Computed values

When Cu3Zn4Ga in Pmma, #51 is calculated with r2SCAN meta-GGA, the absorption cross section per particle volume (C_abs/V) for a small sphere immersed in water, 400 to 700 nm is 9.5 μm²/μm³ and the absorption cross section per particle volume (C_abs/V) for a small sphere immersed in water, 700 to 1350 nm is 3.6 μm²/μm³.
We ran r2SCAN meta-GGA on V6PtAu in Pm-3, #200 and found that its absorption cross section per particle volume (C_abs/V) for a small sphere immersed in water, 400 to 700 nm is 11 μm²/μm³ and its absorption cross section per particle volume (C_abs/V) for a small sphere immersed in water, 700 to 1350 nm is 2.8 μm²/μm³.
We ran r2SCAN meta-GGA on MoPd2Au in P4/mmm, #123 and found that its absorption cross section per particle volume (C_abs/V) for a small sphere immersed in water, 400 to 700 nm is 11 μm²/μm³ and its absorption cross section per particle volume (C_abs/V) for a small sphere immersed in water, 700 to 1350 nm is 4.1 μm²/μm³.
When La2Rh5Ga4 in Fmmm, #69 is calculated with r2SCAN meta-GGA, the absorption cross section per particle volume (C_abs/V) for a small sphere immersed in water, 400 to 700 nm is 19 μm²/μm³ and the absorption cross section per particle volume (C_abs/V) for a small sphere immersed in water, 700 to 1350 nm is 4.5 μm²/μm³.
We ran r2SCAN meta-GGA on MoCr2C in Cmcm, #63 and found that its absorption cross section per particle volume (C_abs/V) for a small sphere immersed in water, 400 to 700 nm is 9.5 μm²/μm³ and its absorption cross section per particle volume (C_abs/V) for a small sphere immersed in water, 700 to 1350 nm is 3.5 μm²/μm³.
We ran r2SCAN meta-GGA on La6ZnSi2 in Immm, #71 and found that its absorption cross section per particle volume (C_abs/V) for a small sphere immersed in water, 400 to 700 nm is 19 μm²/μm³ and its absorption cross section per particle volume (C_abs/V) for a small sphere immersed in water, 700 to 1350 nm is 4.9 μm²/μm³.
We ran r2SCAN meta-GGA on La2MgCu in P4/mmm and found that its absorption cross section per particle volume (C_abs/V) for a small sphere immersed in water, 400 to 700 nm is 22 μm²/μm³ and its absorption cross section per particle volume (C_abs/V) for a small sphere immersed in water, 700 to 1350 nm is 5.7 μm²/μm³.
When La2Cu3InSn4 in P-4m2, #115 is calculated with r2SCAN meta-GGA, the absorption cross section per particle volume (C_abs/V) for a small sphere immersed in water, 400 to 700 nm is 13 μm²/μm³ and the absorption cross section per particle volume (C_abs/V) for a small sphere immersed in water, 700 to 1350 nm is 4.7 μm²/μm³.
When HfRh7As2 in I4/mmm, #139 is calculated with r2SCAN meta-GGA, the absorption cross section per particle volume (C_abs/V) for a small sphere immersed in water, 400 to 700 nm is 13 μm²/μm³ and the absorption cross section per particle volume (C_abs/V) for a small sphere immersed in water, 700 to 1350 nm is 4.5 μm²/μm³.
When SrCu4Sn12 in Im-3 is calculated with r2SCAN meta-GGA, the absorption cross section per particle volume (C_abs/V) for a small sphere immersed in water, 400 to 700 nm is 11 μm²/μm³ and the absorption cross section per particle volume (C_abs/V) for a small sphere immersed in water, 700 to 1350 nm is 2.3 μm²/μm³.
We ran r2SCAN meta-GGA on Y2AgGa2 in P4/mbm, #127 and found that its absorption cross section per particle volume (C_abs/V) for a small sphere immersed in water, 400 to 700 nm is 21 μm²/μm³ and its absorption cross section per particle volume (C_abs/V) for a small sphere immersed in water, 700 to 1350 nm is 6.2 μm²/μm³.
We ran r2SCAN meta-GGA on AuSn in Cmcm, #63 and found that its absorption cross section per particle volume (C_abs/V) for a small sphere immersed in water, 400 to 700 nm is 13 μm²/μm³ and its absorption cross section per particle volume (C_abs/V) for a small sphere immersed in water, 700 to 1350 nm is 1.5 μm²/μm³.
We ran r2SCAN meta-GGA on Ta3Nb4W in P4/mmm, #123 and found that its absorption cross section per particle volume (C_abs/V) for a small sphere immersed in water, 400 to 700 nm is 14 μm²/μm³ and its absorption cross section per particle volume (C_abs/V) for a small sphere immersed in water, 700 to 1350 nm is 5.3 μm²/μm³.
When ZnGa3Al3 in P6_3/m, #176 is calculated with r2SCAN meta-GGA, the absorption cross section per particle volume (C_abs/V) for a small sphere immersed in water, 400 to 700 nm is 1.0 μm²/μm³ and the absorption cross section per particle volume (C_abs/V) for a small sphere immersed in water, 700 to 1350 nm is 0.25 μm²/μm³.
When Mo3AuN in Pm-3m, #221 is calculated with r2SCAN meta-GGA, the absorption cross section per particle volume (C_abs/V) for a small sphere immersed in water, 400 to 700 nm is 12 μm²/μm³ and the absorption cross section per particle volume (C_abs/V) for a small sphere immersed in water, 700 to 1350 nm is 3.7 μm²/μm³.
We ran r2SCAN meta-GGA on SrCa2YS4 in P2/m, #10 and found that its absorption cross section per particle volume (C_abs/V) for a small sphere immersed in water, 400 to 700 nm is 2.7 μm²/μm³ and its absorption cross section per particle volume (C_abs/V) for a small sphere immersed in water, 700 to 1350 nm is 29 μm²/μm³.